Simulation summary

HISS gives C on O's site next to a vacancy of O in β-Ga2O3 in C2/m (on the O site with 3 Ga neighbours at a mean 1.91 Å and the O site with 4 Ga neighbours at a mean 2.01 Å, net spin 1 μB at charge -1 and 0 μB at charge -2, in a metastable form at charge -2) (remark: one charge is never the lowest (negative U); such values missed their lab check) an E(q = -1, Req of q = -2) − E(q = -1, Req of q = -1) of 1.25 eV, a Huang–Rhys factor in charge state -1, starting from the geometry of charge state -2 of 37, a ħω_eff, charge state q = -1, along the -1/-2 configuration coordinate of 28 meV, an E(q = -2, Req of q = -1) − E(q = -2, Req of q = -2) of 1.18 eV, a Huang–Rhys factor in charge state -2, starting from the geometry of charge state -1 of 35 and a ħω_eff, charge state q = -2, along the -1/-2 configuration coordinate of 28 meV.
HISS predicts that Bi on Si's site next to Sb on Si's site in diamond cubic Si in Fd-3m (net spin 1 μB at charge +1 and 0 μB at charge 0) (remark: it has rearranged away from the named sites; the pair isn't bound at some charges; such values missed their lab check) has an E(q = +1, Req of q = 0) − E(q = +1, Req of q = +1) of 0.48 eV.
DFT-r2SCAN predicts that the Al_Sc defect in C-type scandium sesquioxide (on Sc bonded to 6 O at 2.12 Å on average, magnetization 0 μB per cell at charge 0 and 1 μB per cell at charge -1) (remark: one charge would lose its carrier to a band; such values missed their lab check) has an E(q = 0, Req of q = -1) − E(q = 0, Req of q = 0) of 1.11 eV, a Huang–Rhys factor in charge state 0, starting from the geometry of charge state -1 of 22, a ħω_eff, charge state q = 0, along the 0/-1 configuration coordinate of 44 meV, a ħω_eff, charge state q = -1, along the 0/-1 configuration coordinate of 38 meV and a luminescence band width at 0 K for capture of a hole by the defect with charge -1 of 0.61 eV.
HISS predicts that the O_i defect in ordered Hf0.5Zr0.5O2 in Pc (spin-polarized, total moment 0 μB at charge state 0 and 1 μB at charge state -1) (remark: a lower electronic state was found; one charge is never the lowest (negative U); from an extrapolated curve; such values missed their lab check) has an E(q = -1, Req of q = 0) − E(q = -1, Req of q = -1) of 4.44 eV and a Huang–Rhys factor in charge state -1, starting from the geometry of charge state 0 of 99.
DFT-r2SCAN gives the Mg_Hf defect in ferroelectric orthorhombic hafnium(IV) oxide (spin-polarized, total moment 0 μB at charge state 0 and 1 μB at charge state -1) (remark: one charge is never the lowest (negative U); such values missed their lab check) an E(q = -1, Req of q = 0) − E(q = -1, Req of q = -1) of 4.04 eV.
DFT-r2SCAN predicts that the C_O defect in hexagonal lanthanum sesquioxide in P-3m1 (total spin moment of 0 μB in the +4 charge state and 1 μB in the +3 charge state, with a metastable structure in the +4 charge state) (remark: one charge is never the lowest (negative U); such values missed their lab check) has an E(q = +4, Req of q = +3) − E(q = +4, Req of q = +4) of 1.22 eV, a Huang–Rhys factor in charge state +4, starting from the geometry of charge state +3 of 38, a ħω_eff, charge state q = +4, along the +4/+3 configuration coordinate of 28 meV, an E(q = +3, Req of q = +4) − E(q = +3, Req of q = +3) of 1.18 eV, a Huang–Rhys factor in charge state +3, starting from the geometry of charge state +4 of 39 and a ħω_eff, charge state q = +3, along the +4/+3 configuration coordinate of 25 meV.
DFT-r2SCAN predicts that interstitial N in monoclinic ZrO2 in P21/c (net spin 0 μB at charge -1 and 1 μB at charge -2) (remark: a lower electronic state was found; one charge is never the lowest (negative U); from an extrapolated curve; such values missed their lab check) has an E(q = -2, Req of q = -1) − E(q = -2, Req of q = -2) of 2.56 eV.
DD-r2SCAN predicts that the (Va_C–P_C) defect complex in 4H-carborundum in P6_3mc (first defect on the hexagonal (h) and second on the cubic (k) C site, net magnetic moment 0 μB when the charge is +1 and 1 μB when it is 0) (remark: one charge is never the lowest (negative U); such values missed their lab check) has an E(q = +1, Req of q = 0) − E(q = +1, Req of q = +1) of 0.69 eV, a Huang–Rhys factor in charge state +1, starting from the geometry of charge state 0 of 18, a ħω_eff, charge state q = +1, along the +1/0 configuration coordinate of 35 meV, an E(q = 0, Req of q = +1) − E(q = 0, Req of q = 0) of 0.56 eV, a Huang–Rhys factor in charge state 0, starting from the geometry of charge state +1 of 17 and a ħω_eff, charge state q = 0, along the +1/0 configuration coordinate of 29 meV.
DFT-r2SCAN predicts that the W_i defect in α-aluminum(III) oxide (total spin moment of 1 μB in the +3 charge state and 2 μB in the +2 charge state, with a metastable structure in the +3 charge state) (remark: one charge is never the lowest (negative U); the same atoms are lower as another defect; such values missed their lab check) has an E(q = +3, Req of q = +2) − E(q = +3, Req of q = +3) of 1.09 eV, a Huang–Rhys factor in charge state +3, starting from the geometry of charge state +2 of 12, a ħω_eff, charge state q = +3, along the +3/+2 configuration coordinate of 81 meV, an E(q = +2, Req of q = +3) − E(q = +2, Req of q = +2) of 1.12 eV, a Huang–Rhys factor in charge state +2, starting from the geometry of charge state +3 of 12 and a ħω_eff, charge state q = +2, along the +3/+2 configuration coordinate of 81 meV.
DFT-r2SCAN gives the (Va_N–C_N) defect complex in β-trisilicon tetranitride (N sites: CN = 3 to Si, d_avg = 1.73 Å, and CN = 3 to Si, d_avg = 1.74 Å, M = 1 μB (q = +1), 0 μB (q = 0), metastable at q = +1) (remark: one charge is never the lowest (negative U); from an extrapolated curve; such values missed their lab check) an E(q = +1, Req of q = 0) − E(q = +1, Req of q = +1) of 0.78 eV and a Huang–Rhys factor in charge state +1, starting from the geometry of charge state 0 of 23.
HISS gives Zn on Ga's site next to a vacancy of As in zinc-blende GaAs in F-43m (net spin 1 μB at charge -1 and 0 μB at charge -2) (remark: one charge is never the lowest (negative U); such values missed their lab check) an E(q = -1, Req of q = -2) − E(q = -1, Req of q = -1) of 0.60 eV and an E(q = -2, Req of q = -1) − E(q = -2, Req of q = -2) of 0.58 eV.
DFT-r2SCAN gives As on Si's site next to C on O's site in alpha-quartz SiO2 in P3221 (net spin 1 μB at charge +2 and 0 μB at charge +1) (remark: it has rearranged away from the named sites; the same atoms are lower as another defect; such values missed their lab check) an E(q = +2, Req of q = +1) − E(q = +2, Req of q = +2) of 1.02 eV, a Huang–Rhys factor in charge state +2, starting from the geometry of charge state +1 of 26, a ħω_eff, charge state q = +2, along the +2/+1 configuration coordinate of 29 meV, an E(q = +1, Req of q = +2) − E(q = +1, Req of q = +1) of 1.35 eV, a Huang–Rhys factor in charge state +1, starting from the geometry of charge state +2 of 30 and a ħω_eff, charge state q = +1, along the +2/+1 configuration coordinate of 38 meV.
DD-r2SCAN predicts that the (In_Ga–Fe_Ga) defect complex in wurtzite gallium mononitride in P6_3mc (total spin moment of 5 μB in the 0 charge state and 4 μB in the -1 charge state, with a metastable structure in the -1 charge state) (remark: such values missed their lab check) has an E(q = 0, Req of q = -1) − E(q = 0, Req of q = 0) of 0.57 eV, a Huang–Rhys factor in charge state 0, starting from the geometry of charge state -1 of 8.2, a ħω_eff, charge state q = 0, along the 0/-1 configuration coordinate of 63 meV, an E(q = -1, Req of q = 0) − E(q = -1, Req of q = -1) of 0.54 eV, a Huang–Rhys factor in charge state -1, starting from the geometry of charge state 0 of 8.3 and a ħω_eff, charge state q = -1, along the 0/-1 configuration coordinate of 59 meV.
DFT-HSE06 gives the P_O defect in rutile tin(IV) oxide in P4_2/mnm (total spin moment of 0 μB in the +7 charge state and 1 μB in the +6 charge state, with a metastable structure in the +6 charge state) (remark: it has rearranged away from the named sites; one charge is never the lowest (negative U); an unsure charge correction; from an extrapolated curve; such values missed their lab check) an E(q = +6, Req of q = +7) − E(q = +6, Req of q = +6) of 0.61 eV and a Huang–Rhys factor in charge state +6, starting from the geometry of charge state +7 of 23.
HISS predicts that the Ni_B defect in boron nitride in F-43m (spin-polarized, total moment 3 μB at charge state 0 and 2 μB at charge state -1) (remark: such values missed their lab check) has an E(q = 0, Req of q = -1) − E(q = 0, Req of q = 0) of 0.49 eV, a Huang–Rhys factor in charge state 0, starting from the geometry of charge state -1 of 5.3, a ħω_eff, charge state q = 0, along the 0/-1 configuration coordinate of 77 meV, an E(q = -1, Req of q = 0) − E(q = -1, Req of q = -1) of 0.50 eV, a Huang–Rhys factor in charge state -1, starting from the geometry of charge state 0 of 5.4 and a ħω_eff, charge state q = -1, along the 0/-1 configuration coordinate of 80 meV.
DD-r2SCAN gives the Hg_Ti defect in antiferrodistortive strontium titanium trioxide (total spin moment of 1 μB in the +1 charge state and 0 μB in the 0 charge state, with a metastable structure in the +1 charge state) (remark: one charge is never the lowest (negative U); depends on the cell's size; may include a distortion of the host itself; such values missed their lab check) an E(q = +1, Req of q = 0) − E(q = +1, Req of q = +1) of 0.99 eV, a Huang–Rhys factor in charge state +1, starting from the geometry of charge state 0 of 36, a ħω_eff, charge state q = +1, along the +1/0 configuration coordinate of 21 meV, an E(q = 0, Req of q = +1) − E(q = 0, Req of q = 0) of 1.09 eV, a Huang–Rhys factor in charge state 0, starting from the geometry of charge state +1 of 37 and a ħω_eff, charge state q = 0, along the +1/0 configuration coordinate of 23 meV.
DFT-r2SCAN gives the (Va_N–Si_Al) defect complex in wurtzite aluminium nitride (spin-polarized, total moment 0 μB at charge state -2 and 1 μB at charge state -3) (remark: one charge is never the lowest (negative U); such values missed their lab check) an E(q = -2, Req of q = -3) − E(q = -2, Req of q = -2) of 0.99 eV and an E(q = -3, Req of q = -2) − E(q = -3, Req of q = -3) of 1.09 eV.
DD-r2SCAN gives the Hg_Ti defect in rutile titanium(IV) oxide in P4_2/mnm (total spin moment of 0 μB in the 0 charge state and 1 μB in the -1 charge state, with a metastable structure in the 0 charge state) (remark: one charge is never the lowest (negative U); depends on the cell's size; such values missed their lab check) an E(q = 0, Req of q = -1) − E(q = 0, Req of q = 0) of 0.86 eV, a Huang–Rhys factor in charge state 0, starting from the geometry of charge state -1 of 14, a ħω_eff, charge state q = 0, along the 0/-1 configuration coordinate of 51 meV, an E(q = -1, Req of q = 0) − E(q = -1, Req of q = -1) of 1.01 eV, a Huang–Rhys factor in charge state -1, starting from the geometry of charge state 0 of 18 and a ħω_eff, charge state q = -1, along the 0/-1 configuration coordinate of 51 meV.
DFT-r2SCAN gives the Co_Ga defect in zincblende gallium monophosphide in F-43m (spin-polarized, total moment 2 μB at charge state 0 and 3 μB at charge state -1) (remark: depends on the cell's size; such values missed their lab check) an E(q = 0, Req of q = -1) − E(q = 0, Req of q = 0) of 0.06 eV, a Huang–Rhys factor in charge state 0, starting from the geometry of charge state -1 of 2.7, a ħω_eff, charge state q = 0, along the 0/-1 configuration coordinate of 18 meV, an E(q = -1, Req of q = 0) − E(q = -1, Req of q = -1) of 0.08 eV, a Huang–Rhys factor in charge state -1, starting from the geometry of charge state 0 of 3.1 and a ħω_eff, charge state q = -1, along the 0/-1 configuration coordinate of 21 meV.
DD-r2SCAN predicts that Pd on Mg's site in MgO in Fm-3m (net spin 2 μB at charge 0 and 1 μB at charge -1) (remark: such values missed their lab check) has an E(q = 0, Req of q = -1) − E(q = 0, Req of q = 0) of 1.42 eV, a Huang–Rhys factor in charge state 0, starting from the geometry of charge state -1 of 21, a ħω_eff, charge state q = 0, along the 0/-1 configuration coordinate of 61 meV, an E(q = -1, Req of q = 0) − E(q = -1, Req of q = -1) of 1.47 eV, a Huang–Rhys factor in charge state -1, starting from the geometry of charge state 0 of 22 and a ħω_eff, charge state q = -1, along the 0/-1 configuration coordinate of 61 meV.